Computed values

HfCoGa (P-62m) | PET-OMat-S (machine-learned potential) | atomic volume 15.3 A^3/atom